Simulation summary

Task: estimate the HISS result for Sb replacing the dangling-bond Si (backed by two Si and one O) near HfO2 on Si(001) (0.6 Å into the Si from interface 2, the lower (001) face of Si against HfO2) (remark: one site in one model; not checked against measurements).
Answer: passivation reaction energy (negative if exothermic) exchanging atoms with rhombohedral Sb and Si (Fermi level at mid-gap of Si) 0.12 eV